The reaction Si-F + NH3 → Si-NH2 + HF of one molecule with one Si-F bond in fluorosilicate glass (SiOF) with 7% F (modelled as Si36F8O68) (at one 1.58 Å bond picked for a low product, with the attacked Si bonded to 1 F and 3 O, and the leaving F to 1 Si, with the molecule beside it, before it reacts) was studied in r²SCAN+rVV10 (remark: the glass is a bond-switching model), where its distance of the departing fluorine atom from the attacked silicon atom equals 1.68 Å, its distance between the attacked Si and the N of the molecule equals 1.90 Å, its separation between the incoming molecule's N and the transferred H equals 1.02 Å and its r(leaving F···transferred H) equals 2.24 Å.